{"formula": "S2 Se4 Sn2 Ta1", "sg": "P3m1", "xc": "HSE06+D3(BJ)", "mean density of states in a window of roughly ±0.4 eV centred on EF [states/eV per atom]": 0.196}
{"formula": "Al9 Mo1 Nb2", "sg": "C2/m", "xc": "HSEsol", "mean density of states in a window of roughly ±0.4 eV centred on EF [states/eV per atom]": 0.119, "spin polarisation of the electronic states near the Fermi level [%]": 13.16, "largest single-site spin moment (m_max) [μ_B]": 0.546}